r2SCAN predicts that Cd5S2Se3 in R3m (+0.5% biaxial strain in the (0001) plane) has a lowest optical phonon frequency at Γ (imaginary shown as negative) of 25.21 cm-1.